1. AgV2O6 [C2/c]: DFT (r2SCAN) field gradient Vzz (Ag) 14.6 ×10²¹ V/m², field gradient's asymmetry (Ag) 0.15, field gradient Vzz (V) -3.23 ×10²¹ V/m², field gradient's asymmetry (V) 0.62, quadrupole coupling size (V) 4.06 MHz, highest NQR line (V) 0.835 MHz
2. MnPd14Bi [P4/mmm]: DFT (r2SCAN) field gradient Vzz (Mn) -0.88 ×10²¹ V/m², field gradient's asymmetry (Mn) 0.00, quadrupole coupling size (Mn) 6.99 MHz, highest NQR line (Mn) 2.10 MHz, field gradient Vzz (Bi) -5.61 ×10²¹ V/m², field gradient's asymmetry (Bi) 0.00
3. Li2LaGdF8 [I-4]: DFT (r2SCAN) field gradient Vzz (La) -8.61 ×10²¹ V/m², field gradient's asymmetry (La) 0.00, quadrupole coupling size (La) 42.9 MHz, highest NQR line (La) 9.19 MHz, field gradient Vzz (Gd) -5.84 ×10²¹ V/m², field gradient's asymmetry (Gd) 0.00
4. barium selenite (BaSeO3) [P2_1/m]: DFT (r2SCAN) field gradient Vzz (Ba) -6.41 ×10²¹ V/m², field gradient's asymmetry (Ba) 0.07, quadrupole coupling size (Ba) 36.6 MHz, highest NQR line (Ba) 18.3 MHz, field gradient Vzz (Se) -34.5 ×10²¹ V/m², field gradient's asymmetry (Se) 0.03
5. Ag5SeF4 [I4/m]: DFT (r2SCAN) field gradient Vzz (Se) -9.32 ×10²¹ V/m², field gradient's asymmetry (Se) 0.00, field gradient Vzz (F) 3.10 ×10²¹ V/m², field gradient's asymmetry (F) 0.46
6. Ba4PdSi3 [Pmm2]: DFT (r2SCAN) field gradient Vzz (Pd) -10.8 ×10²¹ V/m², field gradient's asymmetry (Pd) 0.49, quadrupole coupling size (Pd) 173 MHz, highest NQR line (Pd) 49.8 MHz
7. Li2AgPS4 [Pmn2_1]: DFT (r2SCAN) field gradient Vzz (Li) 0.054 ×10²¹ V/m², field gradient's asymmetry (Li) 0.58, quadrupole coupling size (Li) 0.053 MHz, highest NQR line (Li) 0.028 MHz, field gradient Vzz (Ag) 3.44 ×10²¹ V/m², field gradient's asymmetry (Ag) 0.37
8. tin(IV) dichloride difluoride (SnCl2F2) [P-1]: r2SCAN+rVV10 field gradient Vzz (Sn) 12.3 ×10²¹ V/m², field gradient's asymmetry (Sn) 0.96
9. Mn2VF6 [P4_2/mnm]: r2SCAN+U field gradient Vzz (Mn) 2.63 ×10²¹ V/m², field gradient's asymmetry (Mn) 0.23, quadrupole coupling size (Mn) 21.0 MHz, highest NQR line (Mn) 6.24 MHz, field gradient Vzz (V) 1.31 ×10²¹ V/m², field gradient's asymmetry (V) 0.59
10. NaTl2YCl6 [P2_1/c]: r2SCAN+rVV10 field gradient Vzz (Na) -0.116 ×10²¹ V/m², field gradient's asymmetry (Na) 0.96, quadrupole coupling size (Na) 0.292 MHz, highest NQR line (Na) 0.167 MHz, field gradient Vzz (Tl) -3.58 ×10²¹ V/m², field gradient's asymmetry (Tl) 0.36
11. RhSbSe [P2_13]: DFT (r2SCAN) field gradient Vzz (Se) 7.88 ×10²¹ V/m², field gradient's asymmetry (Se) 0.00
12. SrHf4(AsO4)6 [R-3]: DFT (r2SCAN) field gradient Vzz (Sr) -12.2 ×10²¹ V/m², field gradient's asymmetry (Sr) 0.00, quadrupole coupling size (Sr) 89.9 MHz, highest NQR line (Sr) 15.0 MHz, field gradient Vzz (As) -2.03 ×10²¹ V/m², field gradient's asymmetry (As) 0.77
13. MnAlCm3S7 [P63]: DFT (r2SCAN) field gradient Vzz (Mn) -0.28 ×10²¹ V/m², field gradient's asymmetry (Mn) 0.02, quadrupole coupling size (Mn) 2.27 MHz, highest NQR line (Mn) 0.682 MHz, field gradient Vzz (Al) -0.24 ×10²¹ V/m², field gradient's asymmetry (Al) 0.04
14. RbMoH2Cl8 [P-1]: r2SCAN+U+rVV10 field gradient Vzz (Rb) 4.25 ×10²¹ V/m², field gradient's asymmetry (Rb) 0.76, quadrupole coupling size (Rb) 13.7 MHz, highest NQR line (Rb) 7.50 MHz, field gradient Vzz (Mo) -13.0 ×10²¹ V/m², field gradient's asymmetry (Mo) 0.80
15. Cs2HfW3O12 [C2]: DFT (r2SCAN) field gradient Vzz (Cs) -1.90 ×10²¹ V/m², field gradient's asymmetry (Cs) 0.52, quadrupole coupling size (Cs) 0.158 MHz, highest NQR line (Cs) 0.033 MHz, field gradient Vzz (Hf) -6.52 ×10²¹ V/m², field gradient's asymmetry (Hf) 0.11
16. Cs2NiVS4 [C2/c]: r2SCAN+rVV10 field gradient Vzz (Cs) 5.80 ×10²¹ V/m², field gradient's asymmetry (Cs) 0.30, quadrupole coupling size (Cs) 0.481 MHz, highest NQR line (Cs) 0.102 MHz, field gradient Vzz (Ni) -15.8 ×10²¹ V/m², field gradient's asymmetry (Ni) 0.25